Computed values

Q: What does r2SCAN on r2SCAN+rVV10 geometries give for an O atom (in C2H6InO3; bonded to 2 O) of the adsorbed product of the step O-InMe2* + O3 → O-InMe(OOOMe)* (earlier: InMe3 binds at O-H and loses Me as CH4) on (101) face of alpha-cristobalite SiO2 carrying 4.9 hydroxyls per square nanometre as single silanols (coverage 0.61 × 10¹⁴ cm⁻²) (remark: the product may have lower forms)?
A: The Bader charge of O (ground state) is -0.07 e, the Bader charge of O (with the core hole, counting its charge) is 0.02 e and the adsorbate's gain of Bader electrons with the core hole (which overstates the charge transfer) is 0.12.

Q: What does r2SCAN on r2SCAN+rVV10 geometries give for a surface O atom (bonded to H and Ga, and to Hf of the adsorbate; 0.8 Å above the adsorbate-free surface's top heavy atom) beside the adsorbed product of the step O-H* + HfCl4 → O-HfCl3* + HCl on a-InGaZnO4 with OH coverage of 6.9 nm⁻² (coverage 0.86 × 10¹⁴ cm⁻²) (remark: one small patch, and a learned potential made the glass; the surface is metastable, as it has a lower form; the product may have lower forms)?
A: The Bader charge of O (ground state) is -1.29 e and the Bader charge of O (with the core hole, counting its charge) is -0.79 e.

Q: What does r2SCAN on r2SCAN+rVV10 geometries give for an O atom (in HO2; bonded to H and O, and to Hf of the surface) of reacted H2O2 (split into HO2 (on Hf) and H (on O)) on bare monoclinic HfO2(-111) (coverage 0.76 per nm²) (remark: other products may be lower; less sure, as electrons probably drifted into a level that the hole pulls down)?
A: The Bader charge of O (with the core hole, counting its charge) is -0.52 e and the adsorbate's gain of Bader electrons with the core hole (which overstates the charge transfer) is 0.40.

Task: estimate the r2SCAN meta-GGA result for O-site P (P_O) in alpha-Al2O3 (in the q = +1 charge state).
Answer: Bader charge of O (one atom 2.8 Å from the defect's centre) -1.67 e, Bader charge of O (mean over 4 atoms 2.9 Å from the defect's centre) -1.67 e, Bader charge of O (one atom 3.0 Å from the defect's centre) -1.66 e, Bader charge of Al (one atom 3.0 Å from the defect's centre) 2.51 e, Bader charge of Al (one atom 3.1 Å from the defect's centre) 2.51 e and Bader charge of O (one atom 3.9 Å from the defect's centre) -1.67 e

Task: estimate the r2SCAN meta-GGA result for a defect pair of Zr-site Ga and the O vacancy (Ga_Zr–V_O) in monoclinic ZrO2 (charge +1, on the O site with 3 Zr at 2.05 to 2.16 Å, atom: O with 1 Ga at 1.99 Å and 3 Zr at 2.14 to 2.49 Å, 2.0 Å from the defect).
Answer: Bader charge of O (ground state) -1.37 e and change in the Bader charge of O (from the perfect crystal) -0.01 e